Calculated properties

Zn diffusion along the coincidence interface between Cu (111) and Ti (0001), commensurate 4:3 supercell, rotated 30°, with Ti strained -0.6%/-0.6% by DFT (PBEsol) (remark: the same calculation in r2SCAN missed its lab check; an idealized interface; may depend on the cell's width) => Zn interstitial/interstitialcy migration energy, [-101] direction 0.62 eV, Zn interstitial/interstitialcy migration energy, [1-21] direction 0.62 eV